First-principles data

PBE+D4 run on Be4Se3S in P-43m (remark: doubtful: it includes the strain energy of another functional's geometry) finished: excess enthalpy over a mechanical mixture of F-43m BeSe and F-43m BeS = 11.05 meV/atom